[HSE06] SiO2 on the polar faces of 4H-SiC (model 4), added F atom (bonded to 1 Si at 1.64 Å; 1.7 Å into the amorphous SiO2 from the interface at the Si face (0001) of 4H-SiC) at a regular C-C bond with added F (charge -1; 0.2 Å into the 4H-SiC from the interface at the Si face (0001) of 4H-SiC) in a stack (remark: one small model of the interface; the passivant doesn't stay bonded at the defect): intrinsic-atomic-orbital (IAO) charge of F (ground state) = -0.57 e